Computed values

We ran r2SCAN+U on Fe5P4O16 in P-1 and found that its Bader volume averaged over Fe sites is 9.6 Å3, its Bader volume averaged over P sites is 2.8 Å3 and its Bader volume averaged over O sites is 15.1 Å3. When GdLiRb2Br6 in Fm-3m is calculated with r2SCAN+rVV10, the Bader volume averaged over Rb sites is 31.2 Å3, the Bader volume averaged over Li sites is 3.7 Å3, the Bader volume averaged over Gd sites is 16.5 Å3 and the Bader volume averaged over Br sites is 40.3 Å3. When BiSn in P4/nmm is calculated with r2SCAN+rVV10, the Bader volume averaged over Sn sites is 28.4 Å3 and the Bader volume averaged over Bi sites is 33.6 Å3. We ran r2SCAN on MnCr2MoB4 in Pmm2 and found that its Bader volume averaged over Mo sites is 12.3 Å3, its Bader volume averaged over Cr sites is 8.9 Å3, its Bader volume averaged over Mn sites is 9.1 Å3 and its Bader volume averaged over B sites is 8.0 Å3. We ran r2SCAN+rVV10 on Rb6Br2Cl3F in C2/m and found that its Bader volume averaged over Rb sites is 28.9 Å3, its Bader volume averaged over Br sites is 45.5 Å3, its Bader volume averaged over Cl sites is 40.0 Å3 and its Bader volume averaged over F sites is 23.7 Å3. We ran r2SCAN on Co2Si-type Sr2Ge and found that its Bader volume averaged over Sr sites is 23.4 Å3 and its Bader volume averaged over Ge sites is 54.2 Å3. When C14H15NO2 in P21 is calculated with r2SCAN+rVV10, the Bader volume averaged over C sites is 9.0 Å3, the Bader volume averaged over H sites is 6.1 Å3, the Bader volume averaged over O sites is 13.5 Å3 and the Bader volume averaged over N sites is 14.2 Å3. When ZnLuCsTe2Se in Cmcm is calculated with r2SCAN+rVV10, the Bader volume averaged over Cs sites is 37.3 Å3, the Bader volume averaged over Lu sites is 15.3 Å3, the Bader volume averaged over Zn sites is 15.2 Å3, the Bader volume averaged over Te sites is 45.5 Å3 and the Bader volume averaged over Se sites is 33.7 Å3. When Al6CoGe2 in P-62m is calculated with r2SCAN, the Bader volume averaged over Co sites is 30.9 Å3, the Bader volume averaged over Al sites is 9.0 Å3 and the Bader volume averaged over Ge sites is 28.3 Å3. When PtGe13Si17P in P1 is calculated with r2SCAN, the Bader volume averaged over Pt sites is 28.2 Å3, the Bader volume averaged over Ge sites is 22.4 Å3, the Bader volume averaged over Si sites is 19.4 Å3 and the Bader volume averaged over P sites is 22.6 Å3. When ZrMg2Sc in P4mm is calculated with r2SCAN, the Bader volume averaged over Sc sites is 15.7 Å3, the Bader volume averaged over Mg sites is 21.3 Å3 and the Bader volume averaged over Zr sites is 34.4 Å3. When LaNi9Si3 in C2/m is calculated with r2SCAN, the Bader volume averaged over La sites is 17.7 Å3, the Bader volume averaged over Ni sites is 11.8 Å3 and the Bader volume averaged over Si sites is 11.6 Å3. When C14H10O2N2Cl2 in P-1 is calculated with r2SCAN+rVV10, the Bader volume averaged over C sites is 10.1 Å3, the Bader volume averaged over H sites is 5.6 Å3, the Bader volume averaged over O sites is 16.2 Å3, the Bader volume averaged over N sites is 12.0 Å3 and the Bader volume averaged over Cl sites is 29.7 Å3. When CuAlTeS in Cc is calculated with r2SCAN, the Bader volume averaged over Cu sites is 15.4 Å3, the Bader volume averaged over Al sites is 6.7 Å3, the Bader volume averaged over Te sites is 39.2 Å3 and the Bader volume averaged over S sites is 28.5 Å3. When ZnEu2BaO5 in Pnma is calculated with r2SCAN, the Bader volume averaged over Ba sites is 23.4 Å3, the Bader volume averaged over Eu sites is 14.6 Å3, the Bader volume averaged over Zn sites is 9.6 Å3 and the Bader volume averaged over O sites is 13.6 Å3. We ran r2SCAN+U on BiCrIrO6 in P42nm and found that its Bader volume averaged over Bi sites is 13.4 Å3, its Bader volume averaged over Cr sites is 7.8 Å3, its Bader volume averaged over Ir sites is 11.9 Å3 and its Bader volume averaged over O sites is 11.8 Å3.